Simulation summary

At the r2SCAN level, a platinum dopant on a bismuth site (Pt_{Bi}) (site 2 of 2) in GeBi4Te7 (space group #164) (1 in every 12 substituted) shows a net spin moment of the cell of 1 μB and a largest spin moment on one atom of 0.265 μB.

At the r2SCAN level, a neutral sulfur vacancy (V_{S}) (4-fold site) in picotpaulite (TlFe2S3) (periodic cell with 24 atoms) (remark: doubtful: the cells may be in different spin or electronic states, so their differences needn't come from the stated change) shows a net spin moment of the cell of 25.97 μB.

According to TM, a neutral indium vacancy (V_{In}) (next to 4 P) in In4NP3 (space group #38) (periodic cell with 32 atoms) (remark: doubtful: the moment doesn't fit the electron count, so bands are partly filled on this k-mesh) has a net spin moment of the cell of 0.762 μB and a largest spin moment on one atom of 0.120 μB.

According to r2SCAN, neutral interstitial oxygen (O_{i}) in IrY6O12 (space group #148) (periodic cell with 38 atoms) has a net spin moment of the cell of 6 μB and a largest spin moment on one atom of 1.385 μB.